Formula & Space group & Case & Functional & Result \\
\hline
wurtzite BP & P63mc & +3% uniaxial strain along [11-20], other dimensions held & DFT (PBE) & strain-induced change in total energy 12.37 meV per atom; uniaxial tensile stress (negative in compression) 11.06 GPa \\
Ge2STe & Cm & -1.2% uniaxial deformation along [100] & DFT (PBEsol) & strain-induced change in total energy 0.562 meV per atom; uniaxial tensile stress (negative in compression) -0.618 GPa \\
In5GaP6 & P3m1 & under uniaxial strain of +1.5% in the [0001] direction, other dimensions fixed & GFN1-xTB (tight binding) & strain-induced change in total energy 2.096 meV per atom; uniaxial tensile stress (negative in compression) 1.752 GPa \\
Sc2GaAlO6 & Cm & (100) in-plane biaxial strain of +2.4% & PET-OMat-S (machine-learned potential) & strain-induced change in total energy 6.771 meV per atom; mean in-plane normal stress in the tension-positive convention 3.944 GPa \\
TaNb2N3 & P-6m2 & +3% biaxial strain parallel to (0001), zero out-of-plane strain & PET-OMat-S (machine-learned potential) & strain-induced change in total energy 44.60 meV per atom; mean in-plane normal stress in the tension-positive convention 19.93 GPa \\